DFT results

| formula | symmetry | method | remark | E_form [eV per atom] | experiment |
|---|---|---|---|---|---|
| Al3 As1 Ga1 N3 | P3m1 | HSE06 | doubtful: it includes the strain energy of another functional's geometry | -0.75 | - |
| O12 Sm6 Ta1 | R-3 | PBEsol | - | -3.20 | - |
| P8Se11O | P1 | rev-vdW-DF2 | - | -0.15 | - |
| Cd6 Hg1 S7 | R3m | PET-OMat-S (machine-learned potential) | - | -0.57 | - |
| InGeP | P3m1 | r2SCAN | - | 0.04 | - |
| F4 Tl2 V1 | I4/mmm | BEEF-vdW | doubtful: it includes the strain energy of another functional's geometry | -2.22 | - |
| Y4HfRh5 | P4/mmm | LAK | doubtful: it includes the strain energy of another functional's geometry | -0.88 | - |
| Fe1 Ga1 | Pm-3m | WC | doubtful: it includes the strain energy of another functional's geometry | -0.04 | - |
| Ti3Mo3CN5 | P3m1 | r2SCAN | - | -1.02 | - |
| Ba2 Ca1 O6 Ru1 | I4/m | PBEsol | not the ground state | -2.33 | - |
| In4 Y1 | P21/m | HSE06 | - | -0.36 | - |
| lithium oxide (Li2O) | P42/mnm | RPA@r²SCAN | doubtful: it includes the strain energy of another functional's geometry | -1.97 | Li2O (fluorite type, Fm-3m): formation enthalpy = -142.4 kcal/mol (298 K) |